DFT results

gas-phase conversion of RhCl3 to RhCl2I via protonolysis by HI with release of HCl | ωB97M-V//ωB97X-D3(BJ) (remark: this method missed its lab check on transition metals' reaction enthalpies; a ground state's spin is unsure) | molar reaction enthalpy ΔrH at T = 298 K: -49.1 kJ/mol | ΔG of reaction at 100 °C and 1 bar: -53.0 kJ/mol | ΔG of reaction at 200 °C and 1 bar: -53.9 kJ/mol | ΔG of reaction at 300 °C and 1 bar: -54.9 kJ/mol | ΔG of reaction at 400 °C and 1 bar: -55.9 kJ/mol
gaseous tetrakis(diethylamido)zirconium (Zr(NEt2)4), C atom (bonded to 2 H, N and C; one of 8 alike), free gas-phase molecule | PBEsol ΔSCF on r2SCAN+rVV10 geometries (remark: its lab check passed, but lacked some of these elements) | C 1s photoelectron peak position on a vacuum-referenced binding-energy scale calibrated with one experimental line: 290.70 eV | C 1s BE shift from C with 4 bonded H neighbors in CH4 vapor: -0.14 eV
an O vacancy with added S near the interface of amorphous HfO2 on amorphous InGa3Zn2O8, 0.2 Å into the amorphous HfO2 from interface 1 | DFT-r2SCAN (remark: one site in one model; includes a wider rearrangement of the stack; a lower structure may be missing; not checked against measurements) | detachment energy of sulfur as a free atom, with the charge state staying at +2: 2.21 eV | detachment energy of sulfur as a free atom when the Fermi level lies at the valence band edge of amorphous InGa3Zn2O8: 6.09 eV | energy required to remove the S atom to a free atom, with the Fermi level at midgap of amorphous InGa3Zn2O8: 4.38 eV | dissociation energy for release of a free S atom, EF = E_CBM of a-InGa3Zn2O8: 2.67 eV
first transition state in the aqueous cleavage of the Si-N bond of Si(NH2)3-NHSiH3 (a cluster model of silicon nitride) by water (helped by H2PO4⁻), 3 further explicit waters, etchant at 1 mol/L, associative path; at this point: Si-O forms | ωB97M-V/SMD//B3LYP-D4 | Si–N(leaving group) Wiberg bond index: 0.78 | IAO net charge q(Si) of the central atom: 1.73 e | leaving-nitrogen IAO charge: -1.21 e | Si-O WBO (bond being formed): 0.20
gas-phase reaction BiBr3 → BiBr2 + Br | ωB97M-V//PBE0-D3(BJ) (remark: not checked against measurements) | ΔH_diss(298 K) of the bond: 230.9 kJ/mol | reaction free energy at 298 K and 1 bar: 190 kJ/mol | reaction free energy at 500 K and 1 bar: 160 kJ/mol | reaction free energy at 700 K and 1 bar: 131 kJ/mol
clean Ru(0001), inhibitor layer of ethanethiol (bound by EtSH → C2H5S* + ½ H2), supercell area 1.57 nm², surface density 0.6 molecules per nm² | r2SCAN+rVV10 | electronic work function (eWF): 4.53 eV
silicon nitride wet-etch step in which aqueous H3O⁺ breaks the Si-N bond of the model cluster Si(NH2)3-N(SiH3)2 by acid hydrolysis, associative pathway, 3 additional explicit waters, etchant concentration 1 mol/L | PBE0-D3(BJ)/SMD//B3LYP-D4 (remark: this method missed its lab check; the change with temperature is unreliable; probably overstates the barrier, as another protonated group would leave first; ωB97M-V's Si-N barriers are far below those from measured etch rates) | common logarithm of the transition-state theory (TST) rate per bond per second in 1 molar etchant at 80 °C: 1.7 | common logarithm of the transition-state theory (TST) rate per bond per second in 1 molar etchant at 160 °C: 3.5
gas-phase dissociation GeMe2Cl2 → GeMeCl2 + CH3 | CCSD(T)//ωB97X-D3(BJ) (remark: not checked against measurements) | BDE(0 K): 3.44 eV
triclinic ordered Hf0.5Zr0.5O2 in P-1, magnesium-for-zirconium substitution (MgZr), ordered phase of the alloy | DFT-HSE06 | nearest-neighbor Mg-O distance (charge state -2): 2.03 angstrom | Mg dopant offset from the lattice site at q = -2: 0.09 angstrom
amorphous InGaZnO4 with a low mass density of 5.53 g cm⁻³, O atom (bonded to 3 Ga; 3.96 Å from the defect) at interstitial H (charge -1; as a hydroxyl; nearest metals Zn at 2.4 Å, Zn at 2.6 Å, In at 2.8 Å, Zn at 3.2 Å and In at 3.3 Å) | DFT-r2SCAN (remark: such values missed their lab check; a learned potential made the glass; metals trap two of the electrons, and in HSE06 such forms are almost never as stable as charge +1) | oxygen-17 quadrupolar coupling C_Q: 5.35 MHz | EFG asymmetry parameter η: 0.16
gaseous InMe2(iPr), name: isopropyldimethylindium | B2GP-PLYP-D3(BJ)//ωB97X-D3(BJ) (remark: not checked against measurements) | vertical IP: 8.20 eV | adiabatic ionization potential: 7.19 eV | adiabatic electron affinity: 0.30 eV | anion VDE: 0.99 eV
nitrided SiO2 film on the Si(001) substrate, Si atom (bonded to 1 O at 1.68 Å and 2 Si at 2.40 Å; 2.5 Å from the defect's centre; 1.3 Å into the Si from the interface) at a regular Si-Si bond with added F (charge -1; 1.2 Å into the Si from the interface) in a stack | r2SCAN ΔSCF on HSE06 geometries (remark: atoms' shifts narrowly missed their lab check; one small model of the interface; atoms move off their sites; the frozen core made Si's shifts 12% too large in test molecules) | Si 2p core-level shift (CLS) referenced to the same atom in the defect-free cell: -1.13 eV
amorphous In-Zn oxide (In:Zn = 5:1), Zn atom (bonded to 4 O; 2.86 Å from the defect) at an O vacancy holding two H (charge 0; as two H on metals; the missing O was bonded to 4 In and 1 Zn; nearest metals Zn at 1.7 Å, In at 2.4 Å, In at 2.6 Å, In at 2.7 Å and In at 2.7 Å) | DFT-r2SCAN (remark: such values missed their lab check; a learned potential made the glass) | QCC C_Q for Zn-67: -21.1 MHz | EFG asymmetry parameter η: 0.78
dication [Ir(OH)(H2O)5]²⁺ in water, octahedral, spin multiplicity 1 | B3LYP-D4/C-PCM with 12 explicit outer waters | mean bond length ⟨Ir–OH⟩: 2.040 angstrom | mean bond length ⟨Ir–Ow⟩: 2.078 angstrom | average number of HBs donated to the outer solvating waters: 10.3 | average number of hydrogen bonds accepted from outer-sphere water molecules: 5
the reaction TiBr2* + H* → TiBr* + HBr* on Si-terminated C49-TiSi2(021) (axes a < c < b) | harmonic transition-state theory on r2SCAN+rVV10//rev-vdW-DF2 (remark: the same calculation in rev-vdW-DF2 missed its lab check on barriers) | common logarithm of the rate constant of the forward reaction in s⁻¹ per site, at 200 °C and unit coverages: -4.9 | common logarithm of the rate constant of the forward reaction in s⁻¹ per site, at 300 °C and unit coverages: -1.7 | common logarithm of the rate constant of the forward reaction in s⁻¹ per site, at 400 °C and unit coverages: 0.5 | log10 of the reverse rate constant in s⁻¹ at 300 °C, per site at unit coverages: 11.3
gas-phase dissociative electron attachment e⁻ + Nb(NMe2)2 → Nb(NMe2)⁻ + NMe2 | B2GP-PLYP-D3(BJ)//ωB97X-D3(BJ) (remark: not checked against measurements; spin-contaminated) | reaction threshold energy from thermochemistry at 0 K: 3.23 eV